orthorhombic CdSn2ZnO4 (Pmm2) by r2SCAN → electron band mass 0.43 m_e
trigonal W2MoCrN4 (P-3m1), uniaxial strain ε = +0.75% along [11-20] by PBEsol (remark: doubtful) → volume per atom 9.5 Å^3/atom
orthorhombic ZrMn (Cmmm), at the lattice parameters of NbMn by PBE → nearest-neighbor distance averaged over all atoms 2.583 angstrom, mean bond length between the Zr site and its 14 nearest neighbours 2.850 angstrom
tetragonal NiCu (P4/nmm) by r2SCAN (remark: doubtful: it includes the strain energy of another functional's geometry) → formation enthalpy 0.04 eV atom⁻¹
SnV2CGe2 (I-4m2) by r2SCAN → formation enthalpy 0.28 eV atom⁻¹
K4NiCr2O6 (C2/m) by PBE+U → cell length a 9.200 angstrom, lattice parameter b 6.295 angstrom, c lattice constant 8.112 angstrom, conventional unit cell angle β 92.10 degrees
ZrCl4 (P2/c), -0.75% biaxial strain in the (010) plane by PBE+D3(BJ) → calculated direct band gap 3.604 eV
rhombohedral MgSnP2 (R3m) by PBE+D3(BJ) → formation enthalpy -0.23 eV atom⁻¹
ScInAlN3 (P3m1) by PBE0 → calculated band-gap energy 3.63 eV
cubic TiWCo4 (F-43m) by r2SCAN → density of states within about 0.2 eV of the Fermi energy 0.722 states/eV per atom, degree of spin polarisation around EF -12.44 %, largest atomic spin magnetic moment 1.486 μB
orthorhombic BAl5As6 (Pmm2) by SevenNet-0 (machine-learned potential) (remark: without LO-TO splitting) → ω_max(Γ) 561 1/cm
B2 LaZn by PBE → mass density 6.367 g/cm3, nearest-neighbor distance averaged over all atoms 3.259 angstrom, cell length a 3.763 angstrom, mean bond length between the La site and its 8 nearest neighbours 3.259 angstrom; vs experiment: a = 3.76 Å (B2)
SrCaO2 (R-3m), +1.2% uniaxial strain along [0001] by LDA (remark: doubtful: the differences between the cells may be largely numerical noise or rounding) → hole effective mass mh* harmonically averaged over directions 0.813 m_e
orthorhombic Pd4S5F3 (Imm2), pressure: 9 GPa by PBEsol → density of states within about 0.4 eV of the Fermi energy 0.601 states/eV per atom
hexagonal W4Mo3N7 (P-6m2), ordered P-6m2 structure with 7% unlike-atom pairs by r2SCAN → mass density 13.04 g/cm3, nearest-neighbor distance averaged over all atoms 2.178 angstrom, cell length a 2.863 angstrom, c lattice constant 20.12 angstrom
orthorhombic Pb2SnTiO6 (Pmm2) by PBE+U → calculated band-gap energy 1.73 eV